Computed values

Within DFT-PBEsol, tetragonal CdZn2S3 in #119 (-1.5% (001) biaxial strain) is found to have a strain energy Es of 2.483 meV per atom and an avg. in-plane stress (+ = tension) of -1.175 GPa.